BaBiO2I (space group Cmcm), at 600 K
functional: DFT-r2SCAN
cubic forces at classical thermal displacements percent of harmonic: 25
four phonon percent of heat carrying phonons scattering: 15
tunnelling percent of conductivity: 11

alpha-zirconium oxide phosphate, at 300 K
functional: DFT-r2SCAN
cubic forces at classical thermal displacements percent of harmonic: 13
four phonon percent of heat carrying phonons scattering: 20
tunnelling percent of conductivity: 9

AgAlSiS4 (space group I-4), at 600 K
functional: DFT-r2SCAN
cubic forces at classical thermal displacements percent of harmonic: 25
four phonon percent of heat carrying phonons scattering: 27
tunnelling percent of conductivity: 17

Ba3Y2Cu2PtO10 (space group C2/m), at 300 K
functional: DFT-r2SCAN
cubic forces at classical thermal displacements percent of harmonic: 16
four phonon percent of heat carrying phonons scattering: 6
tunnelling percent of conductivity: 10

BiRuTe (space group P2_1/c), at 600 K
functional: DFT-r2SCAN
cubic forces at classical thermal displacements percent of harmonic: 19
four phonon percent of heat carrying phonons scattering: 4
tunnelling percent of conductivity: 2

Ag4HfTe4 (space group I-42m), at 300 K
functional: r2SCAN+rVV10
cubic forces at classical thermal displacements percent of harmonic: 23
four phonon percent of heat carrying phonons scattering: 29
tunnelling percent of conductivity: 10

SrMgAsF (space group P4/nmm), at 600 K
functional: DFT-r2SCAN
cubic forces at classical thermal displacements percent of harmonic: 27
four phonon percent of heat carrying phonons scattering: 15
tunnelling percent of conductivity: 7

ScTiSbO6 (space group P-31c), at 600 K
functional: DFT-r2SCAN
cubic forces at classical thermal displacements percent of harmonic: 19
four phonon percent of heat carrying phonons scattering: 8
tunnelling percent of conductivity: 19

Ga2Al2Sb2O9 (space group Pbam), at 600 K
functional: DFT-r2SCAN
cubic forces at classical thermal displacements percent of harmonic: 19
four phonon percent of heat carrying phonons scattering: 25
tunnelling percent of conductivity: 28

KZnP (space group P63/mmc), at 600 K
functional: DFT-r2SCAN
cubic forces at classical thermal displacements percent of harmonic: 28
four phonon percent of heat carrying phonons scattering: 31
tunnelling percent of conductivity: 4

PdBr2 (palladium bromide) (space group C2/c), at 300 K
functional: r2SCAN+rVV10
cubic forces at classical thermal displacements percent of harmonic: 20
four phonon percent of heat carrying phonons scattering: 21
tunnelling percent of conductivity: 4

NaScS2 (space group R-3m), at 600 K
functional: DFT-r2SCAN
cubic forces at classical thermal displacements percent of harmonic: 27
four phonon percent of heat carrying phonons scattering: 23
tunnelling percent of conductivity: 8